Calculated properties

| formula | space group | system | theory | result |
|---|---|---|---|---|
| cinnabar (mercury sulfide) | - | at 300 K | r²SCAN+rVV10 | phonon thermal conductivity along the a axis 1.0 W/m-K; lattice thermal conductivity κ_l in the b direction 1.0 W/m-K; lattice part of the thermal conductivity along c 1.6 W/m-K |
| barium lanthanum bismuth sulfide Ba3LaBiS6 | R-3c | at 600 K | r²SCAN+rVV10 | phonon thermal conductivity along the a axis 0.70 W/m-K; lattice thermal conductivity κ_l in the b direction 0.70 W/m-K; lattice part of the thermal conductivity along c 1.0 W/m-K |
| SnMnSb2O8 | Cmmm | at 600 K | r²SCAN+U | phonon thermal conductivity along the a axis 13 W/m-K; lattice thermal conductivity κ_l in the b direction 7.4 W/m-K; lattice part of the thermal conductivity along c 14 W/m-K |
| NbZnO3F | C2/m | at 600 K | r²SCAN | lattice thermal conductivity 2.8 W/m-K; isotope-pure lattice thermal conductivity (LTC) 2.8 W/m-K; phonon thermal conductivity for a grain size of 100 nm 2.4 W/m-K; thermal diffusivity due to phonons 0.96 mm²/s; constant-volume heat capacity 2.87 MJ/(m³ K); mode-heat-capacity-weighted average anharmonic linewidth as a percentage of frequency 6.5 |
| LaSrON | R3m | at 600 K | r²SCAN | phonon thermal conductivity along the a axis 3.1 W/m-K; lattice thermal conductivity κ_l in the b direction 3.1 W/m-K; lattice part of the thermal conductivity along c 2.1 W/m-K |
| titanium pyroarsenate (TiAs2O7) | C2/c | at 600 K | r²SCAN | phonon thermal conductivity along the a axis 3.5 W/m-K; lattice thermal conductivity κ_l in the b direction 3.0 W/m-K; lattice part of the thermal conductivity along c 3.8 W/m-K |
| cobalt zirconium bromide CoZrBr6 | C2/c | at 300 K | r²SCAN+U+rVV10 | phonon thermal conductivity along the a axis 1.4 W/m-K; lattice thermal conductivity κ_l in the b direction 1.4 W/m-K; lattice part of the thermal conductivity along c 0.52 W/m-K |
| ScKSeS | R3m | at 300 K | r²SCAN | phonon thermal conductivity along the a axis 5.3 W/m-K; lattice thermal conductivity κ_l in the b direction 5.3 W/m-K; lattice part of the thermal conductivity along c 2.8 W/m-K |
| lead dioxide (PbO2) | Pnma | at 300 K | r²SCAN | phonon thermal conductivity along the a axis 3.9 W/m-K; lattice thermal conductivity κ_l in the b direction 6.5 W/m-K; lattice part of the thermal conductivity along c 5.6 W/m-K |
| Ga2Cu2TeS3 | C2 | at 300 K | r²SCAN | lattice thermal conductivity 7.8 W/m-K; isotope-pure lattice thermal conductivity (LTC) 7.9 W/m-K; phonon thermal conductivity for a grain size of 100 nm 3.2 W/m-K; thermal diffusivity due to phonons 4.2 mm²/s; constant-volume heat capacity 1.85 MJ/(m³ K); mode-heat-capacity-weighted average anharmonic linewidth as a percentage of frequency 2.7 |
| Li8SiO6 | P63cm | at 300 K | r²SCAN | phonon thermal conductivity along the a axis 9.1 W/m-K; lattice thermal conductivity κ_l in the b direction 9.1 W/m-K; lattice part of the thermal conductivity along c 7.8 W/m-K |
| zinc beryllium sulfide Zn3BeS4 | R3m | at 600 K | r²SCAN | phonon thermal conductivity along the a axis 8.2 W/m-K; lattice thermal conductivity κ_l in the b direction 8.2 W/m-K; lattice part of the thermal conductivity along c 7.3 W/m-K |
| manganese orthogermanate (Mn2GeO4) | Pbam | at 600 K | r²SCAN+U | lattice thermal conductivity 4.4 W/m-K; isotope-pure lattice thermal conductivity (LTC) 4.5 W/m-K; phonon thermal conductivity for a grain size of 100 nm 3.8 W/m-K; thermal diffusivity due to phonons 1.2 mm²/s; constant-volume heat capacity 3.74 MJ/(m³ K); mode-heat-capacity-weighted average anharmonic linewidth as a percentage of frequency 5.2 |
| silver trifluoride (AgF3) | Pnma | at 300 K | r²SCAN | lattice thermal conductivity 4.2 W/m-K; isotope-pure lattice thermal conductivity (LTC) 4.2 W/m-K; phonon thermal conductivity for a grain size of 100 nm 3.8 W/m-K; thermal diffusivity due to phonons 1.8 mm²/s; constant-volume heat capacity 2.34 MJ/(m³ K); mode-heat-capacity-weighted average anharmonic linewidth as a percentage of frequency 3.6 |
| WSb2O6 | P21 | at 600 K | r²SCAN | lattice thermal conductivity 1.5 W/m-K; isotope-pure lattice thermal conductivity (LTC) 1.5 W/m-K; phonon thermal conductivity for a grain size of 100 nm 1.4 W/m-K; thermal diffusivity due to phonons 0.57 mm²/s; constant-volume heat capacity 2.69 MJ/(m³ K); mode-heat-capacity-weighted average anharmonic linewidth as a percentage of frequency 5.6 |
| Zr-Ir-Bi compound ZrIrBi | F-43m | at 300 K | r²SCAN | lattice thermal conductivity 13 W/m-K; isotope-pure lattice thermal conductivity (LTC) 13 W/m-K; phonon thermal conductivity for a grain size of 100 nm 6.5 W/m-K; thermal diffusivity due to phonons 7.0 mm²/s; constant-volume heat capacity 1.78 MJ/(m³ K); mode-heat-capacity-weighted average anharmonic linewidth as a percentage of frequency 0.48 |